Simulation summary

## sodium interstitial in amorphous Ru50Zr50, inserted into the largest voids, then relaxed, average over sites
DFT-r2SCAN results
remark: a learned potential made the glass
Bader charge of Na (at rest): 0.70 e
Bader volume of Na (at rest): 7.6 Å³
magnetic moment of Na (at rest): 0 μB
distance from Na to its nearest atom (at rest): 2.71 Å

## IrSi (iridium monosilicide) (space group Pnma), migration of the Na interstitial, lattice parameters b < a < c
DFT-r2SCAN results
Bader charge of Na (in the lowest state): 0.77 e
magnetic moment of Na (in the lowest state): 0 μB
relaxation volume (in the lowest state): 24.3 Å³
shortest Na-Si distance (in the lowest state): 2.61 Å
shortest Na-Ir distance (in the lowest state): 2.69 Å

## NbB2 (space group P6/mmm), Na migration by the vacancy mechanism, on Nb's site, paired with a vacancy of Nb
DFT-r2SCAN results
Bader charge of Na (at the transition state): 0.78 e
magnetic moment of Na (at the transition state): 0.01 μB
relaxation volume (at the transition state): 2.5 Å³
shortest Na-B distance (at the transition state): 2.38 Å
shortest Na-Nb distance (at the transition state): 2.56 Å